Computed values

formula  space group  case  method  remark  result
ZrCl4 adsorbed on α-cristobalite SiO2(101) with 4.9 OCH3 per nm²  -  coverage 0.61 per nm², intact  HSE06-D3//r²SCAN+rVV10  not checked against measurements; distant slab atoms move, so it may depend on the cell's size  adsorption energy, negative when adsorption is favourable -1.06 eV
elementary step H2O* → OH* + H* on EtCp-covered Rh(211) (1.7 EtCp nm⁻²)  -  surface cell area 1.78 nm²  optB88-vdW//rev-vdW-DF2  the same calculation in rev-vdW-DF2 missed its lab check on clean surfaces' barriers; any barrier to entering the layer is left out  transition-state energy referenced to the vapour-phase reactant 0.15 eV
Al7BN8  Cm  Co_Al, chemically ordered alloy, 4b position with a first shell of 4 N at a mean radius of 1.90 Å, each μ fixed at its elemental-phase value  HSE06 hybrid DFT  a hybrid suits this metal reservoir poorly; not checked against measurements  formation energy (charge -2, Fermi level at VBM) 10.39 eV
the reaction H2* → 2 H* on Si-terminated PtSi(011) (axes b < a < c) precovered with 12.7 Pt per nm²  -  1.58 nm² cell  harmonic transition-state theory on RPBE//rev-vdW-DF2  the surface itself rearranges; the layer rearranges into a lower form than its reference; it may split as it lands; the layer has a lower arrangement that the search missed; counts from the reactant's rearranged layer; the layer is metastable  log10(kf/s⁻¹) at 200 °C 13.0; log10(kf/s⁻¹) at 300 °C 13.1; log10(kf/s⁻¹) at 400 °C 13.1
wurtzite Al0.67Sc0.33N(0001) thin-film capacitor with its top and bottom W(110) electrodes shorted together  -  8 cation planes thick, ordered alloy with zigzag chains of the rarer cation, bcc W strained to fit the film, abrupt single-domain model, with 1 N added for each outermost cation at its top interface, polarized away from the top interface  PBEsol on r²SCAN+rVV10 geometries  not checked against measurements; an electrode reconstructed  change in conduction band offset at the top electrode relative to the stoichiometric interface 1.25 eV
a-Si2N2O with coverages of 1.7 nm⁻² for NH2, 3.4 nm⁻² for OH and 3.4 nm⁻² for NH  -  etch step (*N)(*O)2Si(NH2) + HF(g) + H2O(g) → (*O)2SiF(NH2) + *NH + H2O(g) (HF breaking the Si-N back bond, with H2O as the proton's relay), reacting Si: initial d(Si-O) = 1.63, 1.64 Å, d(Si-N) = 1.71, 1.72 Å, 1.72 Å bond broken, 1.18 nm² supercell  r²SCAN+rVV10  not checked against measurements; one patch of a glass that a learned potential made; one site of one small amorphous model; the surface is metastable, as it has a lower form  energy change on co-adsorbing the two unreacted molecules (negative means bound) -1.72 eV
LaAlO3 (amorphous)  -  reaction Al-O + H2O → Al-OH + H-O of one molecule with one Al-O bond, at one 1.76 Å bond picked for a low transition state and for a low product, with the attacked Al bonded to 4 O, and the leaving O to 2 Al and 1 La at angles of 95° and 121° to the bond  rev-vdW-DF2 on r²SCAN+rVV10 geometries  barely checked against measurements; a learned potential made the glass; other bonds change too; probably about 0.2 eV too low, to judge by coupled cluster on molecules; the search is unsure in glasses with a metal; the attacked bond doesn't fully break; the energy may include a settling of the glass  ETS (vs. free gas + empty glass) -0.08 eV
Al(CH3)3Cl(ads) → Al(CH3)3(ads) + Cl(ads) on Al/Cu-terminated θ-CuAl2(101)  -  -  optB88-vdW//rev-vdW-DF2  this method puts whole depositions too far uphill  reaction energy with each species adsorbed separately -0.24 eV
hydroxylated monoclinic HfO2(001), with 7.6 bridging OH per nm²  -  band of the bend of OH bonded to two Hf (mixed with the antisymmetric Hf-O stretch of O bonded to three Hf; the 4th highest in wavenumber of 4 such; one mode per cell) at the reacting site before the step O-H* + (O)2HfCl2* → (O)3HfCl* + HCl (earlier: HfCl4 binds at O-H and loses Cl as HCl, then the grafted group loses Cl as HCl to another O-H; one surface proton had also moved), 1.1 nm² cell  r²SCAN+rVV10  such values missed their lab check in r2SCAN+rVV10; less sure, as it couples to atoms that were held  harmonic frequency 656 1/cm
gas-phase protolysis TaH3Cp2 + HI → TaH3CpI + CpH  -  -  ωB97M-V on a saddle from the learned potential OrbMol-v2  not checked against measurements; DFT didn't confirm this saddle  Eel(TS) − Eel(separated reactants) for singlet step 1 of 2 111.2 kJ mol⁻¹; Eel(TS) − Eel(separated reactants) for singlet step 2 of 2 134.6 kJ mol⁻¹
hexagonal La2O3(0001) hydroxylated to 10.0 OH groups/nm²  -  Cl atom (in AlClHO; bonded to Al; accepting an H bond from O) of the adsorbed product of the step O-AlMeCl* + H2O → O-AlCl(OH)* + CH4 (earlier: AlMe2Cl monomer binds at O-H and loses Me as CH4), areal coverage of 0.83 per square nanometer  r²SCAN ΔSCF on r²SCAN+rVV10 geometries  its lab check passed, but had no case like this; one of several forms of this termination; the surface is metastable, as it has a lower form; the product may have lower forms; a little less sure, as it converged slowly  Cl 2p3/2 BE (vs. E_vac of the adsorbate-free surface, one-point calibration to experiment) 202.98 eV
HfZrO4  Pc  La on Hf's site next to a vacancy of O, polar orthorhombic phase, Hf and Zr in alternate (001) planes, charge -2, spin 1/2, on the O site with 2 Hf and 1 Zr at a mean 2.11 Å, about C1 symmetry, nucleus: Zr with 7 O at 2.00 to 2.29 Å, with the most spin  r²SCAN on HSE06 geometries  -  net spin within the atom's Voronoi cell 0.227 electrons
pristine Mo(211)  -  recoil ejection of Mo from the surface, 0 K, 0.97 nm² cell, one trajectory: Mo kicked outward along the normal with 9.333 eV, 12 Mo-Mo bonds to the surface, 1.05 Å below the topmost atom  r²SCAN molecular dynamics  -  force on Mo at 107.24 fs (positive back toward the surface) 1.77 eV/Å; force on Mo at 132.96 fs (positive back toward the surface) 1.35 eV/Å; force on Mo at 164.48 fs (positive back toward the surface) 0.91 eV/Å; force on Mo at 200.41 fs (positive back toward the surface) 0.54 eV/Å; force on Mo at 242.41 fs (positive back toward the surface) 0.25 eV/Å
clean GaAs(110)  -  surface Ga atom (bonded to 3 As, and to C of the adsorbate; 0.3 Å below the adsorbate-free surface's top heavy atom) beside intact adsorbed AlMe3, areal coverage of 0.74 per square nanometer  HSE06 ΔSCF on r²SCAN+rVV10 geometries  its lab check passed, but had no case like this  gallium 2p3/2 core-electron binding energy shift (ΔCEBE) from the same level in the substrate -0.37 eV
CaF2  Fm-3m  Ge_i, at the global minimum of its migration energy profile  HSE06 hybrid DFT  depends on the cell's size; not checked against measurements  minimum principal component of the elastic dipole tensor, charge state +2, Fermi level at the valence band maximum (positive for expansion) 12.1 eV; elastic dipole tensor, middle principal component, q = +2, EF at VBM, positive if the defect expands the lattice 12.1 eV; largest principal value of the elastic dipole tensor in charge state +2 with the Fermi level at the VBM (positive for lattice expansion) 13.2 eV
hafnon (HfSiO4)  -  Si_Hf–Si_Hf center, ground-state configuration in each charge state  r2SCAN meta-GGA  not checked against measurements  trace of the relaxation volume tensor for q = -2, EF at the VBM 11.4 Å^3; defect relaxation volume in charge state -2 at EF = E_CBM 3.5 Å^3; ∂E^f/∂ε_biax, (001) plane, tensile ε > 0, q = -2, EF = VBM -145 meV/%; lowest slope of formation energy vs. tensile strain among defect orientations, uniaxial stress along [100], charge -2, Fermi level at the valence band maximum -73 meV/%; upper limit over orientations of the formation energy vs. tensile strain slope, uniaxial stress along [100], charge -2, Fermi energy at the valence band edge -64 meV/%
bare Pt(111) surface  -  C atom (in C11H10Co2O5; bonded to O and Co, and to Pt of the surface; one of 3 alike) of the adsorbed product of the step CCTBA → CO* + C11H10Co2O5* (CCTBA dissociates at its Co-C bond), areal coverage of 0.94 per square nanometer  r²SCAN ΔSCF on r²SCAN+rVV10 geometries  not checked against measurements; the program warned about the relaxation's electronic state; the product may have lower forms  core-level C 1s binding-energy shift (relative to C bonded to O and Co in gaseous CCTBA, a mean over 6 such atoms, after adding the adsorbate-free surface's work function) -1.69 eV; initial-state part of the C 1s shift (relative to C bonded to O and Co in gaseous CCTBA, a mean over 6 such atoms, after adding the adsorbate-free surface's work function) 0.95 eV; final-state (screening) part of the C 1s shift (relative to C bonded to O and Co in gaseous CCTBA, a mean over 6 such atoms, after adding the adsorbate-free surface's work function) -2.64 eV
Si(110) covered by 1 ML H (one per top Si atom)  -  etch step (*Si)(*SiH)2SiI + I(g) → (*SiH)2SiI2 + *Si• (I• breaking the Si-Si back bond), 1.25 nm² surface cell  r²SCAN+rVV10  -  zero-point correction to the activation barrier from the adsorbed state -0.02 eV
fluorinated bixbyite In2O3(111), with 3.4 F per nm²  -  top In atom (originally bonded to 3 O and 3 F) carrying 3 dmae (the surface has 3 F fewer; dmae = 2-dimethylaminoethoxide), 1.78 nm² cell  r²SCAN+rVV10  a state may be metastable; crowded by its periodic images  Bader atomic charge of In 1.96 e; combined Bader charge of the ligands -1.87 e; In atom outward displacement 0.06 Å; shortest bond length between the In atom and the surface 2.10 Å; number of bonds anchoring the indium atom to the surface that remain 3
hydroxylated (-111) face of monoclinic-phase ZrO2 bearing 4.5 bridging OH groups per square nanometer  -  surface Zr atom (bonded to 6 O, and to N of the adsorbate; 1.4 Å below the adsorbate-free surface's top heavy atom) beside intact adsorbed Zr(NMe2)4, areal coverage of 0.75 per square nanometer  r²SCAN+rVV10  a bond of the surface opens  minimum Zr–O bond length 2.07 Å; longest Zr-O bond distance 2.30 Å; r(Zr_surf–N_ads) 2.41 Å
interstitial H in a non-crystalline In-Ga-Zn mixed oxide (In:Ga:Zn = 10:1:1 by moles of metal)  -  Δμ = 0 relative to ½H2, EF = CBM, sample 7 with 177 atoms  DD-PBE0  a learned potential made the glass; not checked against measurements  E_form (q = +1, most stable site) -1.28 eV
a-Ga2O3  -  O atom (bonded to 3 Ga; 3.91 Å from the defect) at interstitial H (charge +1; as a hydroxyl; nearest metals Ga at 2.3 Å, Ga at 2.3 Å, Ga at 2.5 Å, Ga at 2.5 Å and Ga at 3.1 Å)  HSE06 on r²SCAN geometries  such values missed their lab check; a learned potential made the glass  ¹⁷O QCC (C_Q) 4.42 MHz
TiSi2  Cmcm  vacancy-assisted Fe migration, on the Ti site, paired with a V_Ti, axes a < c < b  PBEsol on r²SCAN geometries  the same calculation in r2SCAN missed its lab check; an upper bound  Q at fixed vacancy concentration 3.94 eV
F⁻-induced Si–O bond scission in the SiO2 model cluster SiF3-OSiH3 in water  -  2 extra explicit H2O, [etchant] = 1 M, associative pathway  ωB97M-V/SMD//B3LYP-D4  this method missed its lab check  relative electronic energy of the first intermediate (adduct, separated reactants = 0) -110.2 kJ mol⁻¹; electronic energy of transition state 2, where the silicon–oxygen bond forms, relative to infinitely separated reactants -93.4 kJ mol⁻¹; electronic energy change on forming the second intermediate (an adduct) from the isolated reactants -112.9 kJ mol⁻¹; electronic energy of the third transition state (2 hydrogen transfers) with respect to the isolated reactants -68.1 kJ mol⁻¹; electronic energy ΔE of the third reaction intermediate (adduct) measured from the separated reactants -91.7 kJ mol⁻¹; E_elec rel. to isolated reactants (TS4, Si-O breaking) -86.8 kJ mol⁻¹
gaseous WSCl3  -  name: trichlorosulfidotungsten  binary-encounter-Bethe (BEB) theory on G0W0 levels//ωB97X-D3(BJ)  not checked against measurements  total electron impact ionisation cross-section at 8 eV 0.00264 Å²; total electron impact ionisation cross-section at 10 eV 0.194 Å²; total electron impact ionisation cross-section at 12 eV 0.688 Å²; total electron impact ionisation cross-section at 15 eV 3.19 Å²; total electron impact ionisation cross-section at 20 eV 7.98 Å²; total electron impact ionisation cross-section at 30 eV 14.0 Å²
the aqueous cleavage of the Al-N bond of Al(OH)2(H2O)-NHAl(OH)2(H2O) (a cluster model of AlN) by NH3  -  3 further explicit waters, etchant at 1 mol/L, a path on which the metal first binds the new group  PBE0-D3(BJ)/SMD//B3LYP-D4  this method missed its lab check; the change with temperature is unreliable; the metal has fewer neighbors than in many solids, so may react far more easily than its film; the metal may hold too few waters; ωB97M-V's barriers on metals are below measured ones; forms with a further bridge, which can be much lower, were left out  log10 of the Eyring rate constant per bond (s⁻¹) at 80 °C and 1 M etchant 3.2
gaseous FeCpH(CO)2  -  name: dicarbonyl(cyclopentadienyl)hydridoiron  G0W0@ωB97X-D3(BJ)//ωB97X-D3(BJ)  not checked against measurements  binding energy of the occupied level numbered 7 from the HOMO, degenerate sets counted once 13.7 eV; binding energy of the occupied level numbered 8 from the HOMO, degenerate sets counted once 14.1 eV; binding energy of the occupied level numbered 9 from the HOMO, degenerate sets counted once 14.5 eV; binding energy of the occupied level numbered 10 from the HOMO, degenerate sets counted once 14.7 eV; binding energy of the occupied level numbered 11 from the HOMO, degenerate sets counted once 15.5 eV; binding energy of the occupied level numbered 12 from the HOMO, degenerate sets counted once 16.0 eV
zinc on the hafnium site near the interface of a-HfO2 on a-InGaZn4O7  -  at a depth of 1.1 Å in amorphous HfO2 from interface 2, 6-fold coordinated by O  r2SCAN meta-GGA  one site in one model; involves a charge at which the stack's own anions bond to each other; not converged with the cell's size; the same calculation in HSE06 missed its lab check  U_eff (q = -1) 0.04 eV
β-ZrF4(-111)  -  reaction Zr* + 4 F* + 2 HI(g) → Zr vacancy + ZrF2I2(g) + 2 HF(g) at a top Zr atom (originally bonded to 6 F), 1.80 nm² cell  RPBE//r²SCAN+rVV10  r2SCAN+rVV10 missed its lab check on which materials etch  overall reaction energy, normalized per atom removed 1.24 eV
a Si vacancy near the interface of Si4O5N2 on Si(001)  -  3.3 Å into the Si from interface 2, at a site bonded to 4 Si  r2SCAN meta-GGA  one site in one model; one charge is only metastable; includes a wider rearrangement of the stack; the carrier is trapped on other atoms nearby; its rebonding leaves an atom further out short of a bond; not converged with the cell's size; a broken-symmetry spin state; the same calculation in HSE06 missed its lab check  0/-1 CTL with respect to the VBM of Si 0.85 eV; 0/-2 CTL with respect to the VBM of Si 0.89 eV; -1/-2 CTL with respect to the VBM of Si 0.93 eV
GaSb (F-43m) with Sn on 6.25% of the Ga sites (1.1×10²¹ cm⁻³)  -  periodic array of neutral dopants, at the undoped r2SCAN+rVV10 lattice, no spin-orbit coupling  HSE06 on r²SCAN geometries  not checked against measurements; the sampled k-points may miss some valleys  Fermi level relative to the conduction band minimum 0.587 eV
fluorinated wurtzite ZnO(0001), with 5.6 bridging F per nm²  -  recoil ejection of ZnF from the surface, kick along the outward normal to the group ZnF as a whole with ligands that it shared with its neighbours, which has 3 Zn-O, 1 Zn-F and 2 F-Zn bonds to the surface and whose Zn lies 1.10 Å below the highest atom, 1.08 nm² cell at 0 K, one trajectory after a recoil of 6.233 eV, the departing fragment being the kicked atoms with any ligands that hung on them, less any that have broken away  r²SCAN molecular dynamics  may be off, as the trajectory didn't conserve energy well  Δz_frag at t = 14.95 fs 0.55 Å; Δz_frag at t = 31.02 fs 1.05 Å; Δz_frag at t = 51.93 fs 1.56 Å; Δz_frag at t = 75.93 fs 2.01 Å; Δz_frag at t = 111.93 fs 2.53 Å; Δz_frag at t = 150.93 fs 3.00 Å